First-principles data

formula  space group  case  theory  remark  (+3/+2) level relative to the valence band maximum [eV]
YAG (Y3Al5O12)  Ia-3d  tungsten incorporated on the aluminum sublattice, on the 16a site with 6 O neighbours at a mean 1.92 Å  G0W0@r²SCAN + r²SCAN relaxation energies  spin-orbit coupling matters here, and is left out; less sure for a partly filled d or f shell; an unsure finite-size correction; the host's gap may be too narrow; not converged with the cell's size; not checked against measurements  2.87